Computed values

According to r2SCAN + SOC, NaRa4Bi3O12 [Im-3m] has a magnitude of the valence-band spin splitting of 0.00 meV, a valence-band spin-splitting strength αv of 0.00 eV Å, a spin-orbit-induced spin splitting in the conduction band of 0.00 meV and a conduction-band spin-splitting constant α of 0.00 eV Å.
According to r2SCAN + SOC, Tl2TiW3O12 [R-3m] has a magnitude of the valence-band spin splitting of 0.00 meV, a valence-band spin-splitting strength αv of 0.00 eV Å, a spin-orbit-induced spin splitting in the conduction band of 0.00 meV and a conduction-band spin-splitting constant α of 0.00 eV Å.